DFT results

Within HSE06@PBE, WMoO6 (space group Pmm2) (+1% biaxial strain in the (010) plane) is found to have a theoretical smallest valence-to-conduction band gap at the same k-point of 2.273 eV.
CaCO3 (space group Ama2) (at 5 GPa) was studied in r2SCAN, where its theoretical smallest valence-to-conduction band gap at the same k-point equals 5.626 eV.
Within HSE06@PBE, In3GaSe4 (space group P3m1) (-3% biaxial strain in the (0001) plane, other dimensions held) is found to have a theoretical smallest valence-to-conduction band gap at the same k-point of 1.469 eV.
Within r2SCAN, Ba2LaTaO6 (space group Pmm2) (at 2 GPa) is found to have a theoretical smallest valence-to-conduction band gap at the same k-point of 3.623 eV.
A freestanding sheet of GeSc2SeTe3 (-0.5% biaxial strain in its plane) was studied in PBE (remark: doubtful: the gap is so narrow that the bands may be crossed or inverted), where its theoretical smallest valence-to-conduction band gap at the same k-point equals 0.569 eV.
SiSn (space group P-6m2) was studied in PBE (remark: doubtful: the gap is so narrow that the bands may be crossed or inverted), where its theoretical smallest valence-to-conduction band gap at the same k-point equals 0.071 eV.
Within WC, Ga2AlAs3 (space group P3m1) is found to have a theoretical smallest valence-to-conduction band gap at the same k-point of 0.663 eV.
A freestanding sheet of CuI was studied in HSEsol, where its theoretical smallest valence-to-conduction band gap at the same k-point equals 3.377 eV.
Within r2SCAN, GeSi5 (space group Pmma) (at 3 GPa) is found to have a theoretical smallest valence-to-conduction band gap at the same k-point of 0.845 eV.
Within B3PW91, Ba2SeS (space group P4/mmm) (+3.6% biaxial strain in the (001) plane, other dimensions held) is found to have a theoretical smallest valence-to-conduction band gap at the same k-point of 3.434 eV.
Within PBEsol, Ga2Al2SbAs3 (space group Amm2) (+1.5% uniaxial strain along [010]) is found to have a theoretical smallest valence-to-conduction band gap at the same k-point of 0.261 eV.
Hf2Sn2S7Te (space group Cm) was studied in HSE06, where its theoretical smallest valence-to-conduction band gap at the same k-point equals 0.555 eV.